Formula & Space group & Case & Method & Remark & Result \\
\hline
EuMnO2 & R-3m & (0001) biaxial strain, ε = +2% & PBE & not the ground state & average vF 1.202 10⁵ m/s; maximum atom-resolved spin moment 6.457 Bohr magnetons; elastic strain energy 6.530 meV atom⁻¹; avg. in-plane stress (+ = tension) 3.800 GPa \\
VN & P-6m2 & same cell size and shape as TaN & PBEsol & - & average vF 2.074 10⁵ m/s \\
Pt3Ag & Cmmm & -1% uniaxial strain along [001] & PBEsol & doubtful & average vF 4.644 10⁵ m/s \\
GaAl2 & P-3m1 & (0001) biaxial strain, ε = -2.4% & r²SCAN & doubtful & average vF 13.76 10⁵ m/s \\
MnFeTe2 & P-3m1 & uniaxial strain ∥ [0001]: -1% & LDA & - & average vF 3.078 10⁵ m/s; maximum atom-resolved spin moment 3.941 Bohr magnetons \\
CoFe2Ni & Pmm2 & - & r²SCAN & doubtful & average vF 3.028 10⁵ m/s \\
In2AuSn & P3m1 & - & PBE & doubtful & average vF 8.809 10⁵ m/s \\
NiAl2 & P-3m1 & (0001) biaxial strain, ε = +1.5% & r²SCAN & doubtful & average vF 6.098 10⁵ m/s \\
Au2AgGe & P-6m2 & - & PBEsol & - & average vF 8.266 10⁵ m/s \\
LuGa3 & Pm-3m & - & MS2 & doubtful & average vF 7.026 10⁵ m/s \\
TaRuP2 & Pmm2 & on the lattice of TaNbP2 & PBE & doubtful & average vF 3.067 10⁵ m/s \\
NiAg3 & P4/mmm & uniaxial strain ∥ [110]: -1.5% & LDA & - & average vF 5.577 10⁵ m/s; elastic strain energy 0.791 meV atom⁻¹; σ_uniaxial (tensile > 0) -1.106 GPa \\